First-principles data

In5Ga2PSb6 (space group R3m) / PET-OMat-S (machine-learned potential) / enthalpy of formation: -0.1 eV/atom
BFS (space group #38) / HSE06+D3 (remark: doubtful: two programs disagree under rev-vdW-DF2) / V/N: 18 Å³ per atom
KNa2Bi (space group Pmmn) / PET-MAD-S 1.6 (machine-learned potential) / V/N: 35 Å³ per atom
NaC (space group Immm) / HSE06 / calculated bandgap: 4.7 eV
CoIn4Cu5 (space group P3m1), on the lattice of CoAg4Cu5 / r2SCAN (remark: doubtful) / spin polarisation near the Fermi level: -23.77 %
F₆LiNaV (space group #149) / LDA / average DOS within approximately ±0.2 eV of the Fermi level: 0.825 states/eV per atom / spin polarisation near the Fermi level: 100 % / maximum local spin moment: 0.915 μB
Mg₅Zr₄ (space group #139), +2% biaxial strain in the (110) plane / HSE06 / calculated bandgap: 0.0 eV
CrGeAl2 (space group I4/mmm) / PBEsol+SOC / average DOS within approximately ±0.4 eV of the Fermi level: 0.571 states/eV per atom / maximum local spin moment: 2.055 μB / maximum absolute m_orb over all atomic sites: 0.017 μB